First-principles data

tetragonal Bi2O2ClBr (space group P4mm), 2D slab, 1L by rev-vdW-DF2 -> calculated band gap 2.51 eV